PBEsol predicts that ordered Sn0.875Si0.125 in #215 has a density of electronic states g(E) within roughly 0.4 eV on either side of the Fermi level of 0.090 states/eV per atom.
PBE predicts that PdCu3 in #123 (under -2% of biaxial strain in the (001) plane) has a density of electronic states g(E) within roughly 0.4 eV on either side of the Fermi level of 0.365 states/eV per atom.
PBEsol predicts that Ta2Nb2PN3 in #5 has an average volume per atom of 11.9 Å3/atom.
r²SCAN+SOC gives a 2D sheet of PbGeSi6C6Sn2 in #6 (1 layer) a calculated energy band gap of 0.00 eV.